compound & symmetry & method & bulk modulus [GPa] \\
\hline
KCdP & P-6m2 & DFT (PBEsol) & 34 \\
Sn2PbSi5 & Cmm2 & DFT (PBEsol) & 64 \\